| Formula | System | Method | Remark | Result |
|---|---|---|---|---|
| am-InGaZnO4 | Ga atom (bonded to 4 O; 3.91 Å from the defect) (the lower in coupling of 2 such) at an O vacancy (charge 0; the missing O was bonded to 2 Ga and 1 Zn; nearest metals Ga at 1.6 Å, Ga at 1.6 Å, Zn at 2.0 Å, Zn at 3.8 Å and In at 3.8 Å) | LAK on r2SCAN geometries | such values missed their lab check; a learned potential made the glass | NQCC C_Q for Ga-71 -8.4 MHz |
| SiO2 (amorphous, dried, strained and exposed Si, free OH: 1.4/nm²) | C atom (bonded to 3 H and C) of intact adsorbed BuOH, 0.69 nm⁻² coverage | r2SCAN on r2SCAN+rVV10 geometries | one small patch, and a learned potential made the glass; the surface is metastable, as it has a lower form | Q_Bader of C (ground state) 0.02 e; Bader charge on core-ionised C, counting the hole's positive charge -1.07 e; change in adsorbate Bader electron population from the ground state to the core-hole state (overestimates electron transfer) 0.05 |